Computed values

In2Cu (P-3m1, no. 164), 4 GPa; DFT-PBEsol; computed band gap 0.00 eV
In3GaSe4 (I-42m), on the lattice of In3GaTe4; HSEsol; computed band gap 0.53 eV
orthorhombic Sr2Si, biaxially strained by +1.5% in the (010) plane; HSE06@PBE; computed band gap 0.88 eV
GaInBi2O6 (P-6m2, no. 187), using the Y2InGaO6 cell parameters; HSE06@PBE; computed band gap 2.29 eV
forsterite (Mg2SiO4) (Pnma); r²SCAN+rVV10; computed band gap 5.60 eV; vs expt.: band gap = 8.4 eV (forsterite, single crystal)
SnZrSrBaO6 (F-43m, no. 216), biaxially strained by +2% in the (001) plane; DFT-HSE06; computed band gap 6.12 eV
BiPtLa (F-43m, no. 216), using the LuPtBi cell parameters; HSEsol; computed band gap 0.43 eV
kesterite ZnAg2SiSe4, uniaxial strain ε = +1% along [100]; PBE0@PBE; computed band gap 2.42 eV